{"compound": "complex of one oxygen vacancy and 2 fluorine atoms near the m-HfO2(001)/a-SiO2 interface", "system": "interface 1, 5.9 Å deep in the monoclinic HfO2", "method": "DFT-HSE06", "remark": "one site in one model; its depth differs with its charge; this method missed its lab check", "transition level above valence band of monoclinic HfO2 (+1/0) [eV]": 1.38, "transition level above valence band of monoclinic HfO2 (0/-1) [eV]": 5.60, "transition level above valence band of monoclinic HfO2 (-1/-2) [eV]": 5.65}